Compound & Space group & System & Theory & Remark & Zn 2p binding energy shift with respect to the pristine bulk [eV] & Initial-state contribution to the Zn 2p core-level shift relative to the perfect crystal [eV] & Final-state contribution to the Zn 2p core-level shift relative to the perfect crystal [eV] \\
\hline
InGaZnO$_4$ & P2/m, #10 & $\mathrm{Si_{Ga}}$–$\mathrm{Zn_{Ga}}$ pair, Ga and Zn ordered in rows, charge 0, atom: Zn with 5 O at 1.98 to 2.22 Å, part of the defect & r²SCAN ΔSCF & such values missed their lab check, which had only other elements & -0.03 & -0.08 & 0.05 \\